rock-salt AgF in Fm-3m | DFT-HSE06 | ΔE_f: -1.06 eV per atom; vs measured: formation enthalpy = -204.6 kJ/mol, or -1.06 eV/atom (298 K)
MgMnN2 in R-3m | DFT-r2SCAN | ΔE_f: -0.85 eV per atom
Fe7Co in Im-3m | r2SCAN+DMFT at 600 K with a fixed double counting, paramagnetic | energy gap from paramagnetic DMFT: 0.0 eV | largest equal-time local moment ⟨m_z²⟩^(1/2) from dynamical mean-field theory (DMFT): 2.42 Bohr magnetons | largest long-lived local moment along one axis in paramagnetic DMFT: 1.95 Bohr magnetons
La2GdO3 in P-3m1 | DFT-r2SCAN | V/N: 16.2 A^3/atom
MgAl2S4 in Fd-3m | derived from r2SCAN and from diffusion Monte Carlo on cohesion (with LDA's fixed nodes) | cohesive energy per unit volume from diffusion Monte Carlo: 0.229 eV/Å³
pyroxene-type BiGaO3 | r2SCAN+rVV10 | V/N: 13.7 A^3/atom
Li2MgH4 in Pbam | DFT-r2SCAN | average E_des (full H2 desorption): 1.28 eV per molecule | total releasable H2 content by weight: 9.55 %
YSb3S6(0 0 1) surface in P2_1/m | r2SCAN+rVV10 | ionisation energy: 6.00 eV
MAB phase Mn2AlB2(1 1 1) surface | DFT-r2SCAN | work function φ: 4.77 eV
LaN2 in C2/c | r2SCAN+rVV10 | bulk modulus B: 113 GPa
Y2SiSe in Cmcm | r2SCAN+rVV10 | bulk modulus B: 87 GPa
ordered MgSe0.8S0.2(1 1 0) surface in I-4 | DFT-r2SCAN | surface energy per unit area: 0.71 J/m^2
RbNiAs in P4/nmm | DFT-r2SCAN | V/N: 30.6 A^3/atom
CsPt2S3 in R-3m | the RPA on a reaction (on r2SCAN's orbitals) | RPA reaction energy for release of solid S: 0.95 eV per S atom
Y2MnFeO6 in P2_1/c | DFT-r2SCAN | ΔE_f: -2.92 eV per atom
Ti2Cu in I4/mmm | DFT-r2SCAN | shear modulus G: 60 GPa | Young's modulus: 158 GPa